Simulation summary

Task: estimate the SCAN result for MoReP2 (P-3m1) (on the lattice of MoHfP2).
Answer: calculated band gap 0.0 eV

Q: What does rSCAN give for CO6Sn2 (No. 21)?
A: The calculated band gap is 2.0 eV.